r²SCAN run on ZrPd2Zn2 intermetallic (C2/m) finished: first-neighbor distance r(Zn–Zn) = 2.49 angstrom, Pd–Zn nearest-neighbor distance = 2.72 angstrom, Zr–Pd nearest-neighbor distance = 2.79 angstrom